Calculated properties

| crystal | symmetry | theory | distance to the next valence band [eV] |
|---|---|---|---|
| Na3AgZr2Se6 | C2/m, No. 12 | r2SCAN meta-GGA | 0.34 |
| C2H8BrN | C2/c | r2SCAN+rVV10 | 0.00 |
| CaSc2Se4 | Fd-3m, No. 227 | r2SCAN+rVV10 | 0.00 |
| Rb2K3AgP2 | P63/mmc | r2SCAN+rVV10 | 0.00 |
| Tl3Y2BiSe6 | C2/m, No. 12 | r2SCAN+rVV10 | 1.06 |
| Tb3In5S12 | P21/m, No. 11 | r2SCAN meta-GGA | 0.03 |
| Na2PtSe2 | Cmc21, No. 36 | r2SCAN meta-GGA | 0.04 |
| Ba2Ca(PO4)2 | C2/m, No. 12 | r2SCAN meta-GGA | 0.07 |
| Ac6MoO12 | R-3, No. 148 | r2SCAN meta-GGA | 0.00 |
| RbZr2(PO4)3 (rubidium zirconium phosphate) | R-3c, No. 167 | r2SCAN meta-GGA | 0.00 |
| SmPS4 | I41/acd, No. 142 | r2SCAN meta-GGA | 0.00 |
| TlBiTe2 (thallium bismuth telluride) | R-3m, No. 166 | r2SCAN+rVV10 | 0.65 |
| Nb4Co5Sb5 | I-4, No. 82 | r2SCAN meta-GGA | 0.01 |
| Na2BaPtH8 | P-3m1, No. 164 | r2SCAN meta-GGA | 2.15 |
| CdHfSiO5 | C2/c | r2SCAN meta-GGA | 0.00 |
| ZnScInSe3 | P21/m, No. 11 | r2SCAN+rVV10 | 0.51 |